Calculated properties

Q: What does r2SCAN give for W$_2$IrPt in Pmm2, No. 25 ((1+1) SL)?
A: The avg. distance from Ir to its 12 NNs is 2.776 Å.

Task: estimate the r2SCAN result for TiIrRh in P2/c, No. 13 ((2+2) SL).
Answer: avg. distance from Ir to its 12 NNs 2.731 Å and avg. distance from Rh to its 12 NNs 2.730 Å